Calculated properties

Task: estimate the DFT-r2SCAN result for ZrSiO₄ (100) (space group I4̄m2) (d_slab = 3.7 Å) (remark: doubtful: it includes the strain energy of another functional's geometry).
Answer: surface formation energy 0.78 J m⁻²

Q: What does BLYP give for InI (001) (space group Cmcm) (d_slab = 9.4 Å) (remark: doubtful: it includes the strain energy of another functional's geometry)?
A: The surface formation energy is -0.05 J m⁻².

Q: What does RPBE give for RuAl₂ (100) (space group I4/mmm) (d_slab = 12.5 Å) (remark: doubtful: it includes the strain energy of another functional's geometry)?
A: The surface formation energy is 2.43 J m⁻².

Q: What does rSCAN give for ScVSi₂ (100) (space group Pmn2₁) (d_slab = 3.6 Å) (remark: doubtful: it includes the strain energy of another functional's geometry)?
A: The surface formation energy is 1.77 J m⁻².

Task: estimate the MEAM (force field) result for the (0001) surface of hcp Y (space group P63/mmc) (16.7 Å film).
Answer: surface formation energy 1.66 J m⁻²

Task: estimate the DFT-PBEsol result for the (010) surface of TaWMo2Si8 (space group Cmm2) (11.8 Å film).
Answer: surface formation energy 2.51 J m⁻²

Task: estimate the DFT-PBE result for rocksalt YN (001) (space group Fm3̄m) (d_slab = 7.4 Å).
Answer: surface formation energy 1.01 J m⁻²

Task: estimate the PET-MAD-S 1.6 (machine-learned potential) result for the (110) surface of CuTe (space group Fm-3m) (7.6 Å film).
Answer: surface formation energy 0.46 J m⁻²

Task: estimate the PET-MAD-S 1.6 (machine-learned potential) result for Na₂HCl (112̄0) (space group R3̄m) (d_slab = 7.4 Å).
Answer: surface formation energy 0.37 J m⁻²

Q: What does DFT-PBE give for CsCl-type CoAl (110) (d_slab = 6.0 Å)?
A: The surface formation energy is 2.18 J m⁻².

Q: What does DFT-r2SCAN give for HfO₂ (001) (space group Pbca) (d_slab = 5.0 Å)?
A: The surface formation energy is 1.82 J m⁻².

Task: estimate the PET-OMAD-S+D3(BJ) (machine-learned potential) result for InGa₂PAs₂ (112̄0) (space group P3m1) (d_slab = 4.0 Å).
Answer: surface formation energy 0.76 J m⁻²